DFT results

We ran DD-PBE0 on HSE06 geometries on an Os(Ga) center in β-Ga₂O₃ (charge +1, spin 1, on the Ga site with 6 O at a mean 2.00 Å, about Cs symmetry, nucleus: Ga with 4 O at 1.82 to 1.90 Å, 3.36 Å from the atom with the most spin) and found that its ⁶⁹Ga quadrupole coupling constant is 22.0 MHz and its N↑ − N↓ in the atom's Voronoi cell is 0.006 electrons.
When an O(N)-Mn(Ga) pair in alpha-GaN (charge 0, spin 5/2, about Cs symmetry, nucleus: Ga with 4 N at 1.92 to 1.96 Å, 3.17 Å from the atom with the most spin, mean of 2 alike) is calculated with r²SCAN on HSE06 geometries, the ⁶⁹Ga quadrupole coupling constant is -8.87 MHz and the N↑ − N↓ in the atom's Voronoi cell is 0.009 electrons.